Crystal; Symmetry; Functional; Remark; Result
Sr2CaMgF8; I4/mmm; DFT (r2SCAN); -; average ε∞ 2.172
InScGeSiO₇; #1; DFT (PBEsol); -; "average ε∞ 3.708; n_avg (long-wavelength limit, mean over directions) 1.925"
cesium sodium aluminum hydride Cs₂NaAlH₆; #225; DFT (PBEsol); -; "average ε∞ 3.895; n_avg (long-wavelength limit, mean over directions) 1.974; birefringence Δn (ne − no) 0.000"
NbSeSBr₂; #8; PBE+D3(BJ); doubtful; "average ε∞ 6.636; n_avg (long-wavelength limit, mean over directions) 2.576"